DFT results

magnesium cyanamide(11-20) surface in R-3m, 6.5 Å film by MGGAC → EA 1.33 eV
M-fergusonite lutetium niobate, Sc_Lu, 1 in 4 by MS-B86bl (remark: doubtful: it includes the strain energy of another functional's geometry) → substitution energy 0.48 eV
Hf₃ZrS₅Se₃ in P3m1, Lu_Hf (site 2 of 3), 1 in 9 by rVV10 → substitution energy 0.15 eV
Si₂CGe(1 1 0) surface in Fmm2, 13.0 Å film by HSE06 → EA 4.28 eV